[vdW-DF3-opt2] hexagonal Al5C3N (P6_3mc), +1% uniaxial strain along [11-20], other dimensions held: calculated E_g (direct) = 1.575 eV
[r2SCAN+D3(BJ)] rhombohedral zirconium ditelluride (R-3m): density of electronic states g(E) within roughly 0.2 eV on either side of the Fermi level = 0.254 states/eV per atom
[PET-OMat-S (machine-learned potential)] NaLiZnO2 (P3m1): atomic volume = 11.3 Å^3/atom
[rVV10] rhombohedral Cu2TeCl6 (R-3): lowest optical-branch frequency at the BZ center (negative for an imaginary mode) = 56.44 cm-1
[r2SCAN+SOC] trigonal AlGeSb (P-3m1): atomic volume = 27.8 Å^3/atom
[MN15] tetragonal In6PAs3Sb2 (P-4m2): calculated E_g (direct) = 0.602 eV
[PBEsol] tetragonal sodium cobalt oxide (P4/nmm) (remark: not the ground state): atomic volume = 12.5 Å^3/atom
[LDA] orthorhombic Ga4NP2Sb (Pmm2): atomic volume = 19.0 Å^3/atom